DFT results

RPBE//rev-vdW-DF2 gives the decomposition of the PO adsorbate to O and P adatoms on ruthenium (10-15) (remark: not checked against measurements) a reaction energy at infinite separation of the adsorbed species of -0.93 eV.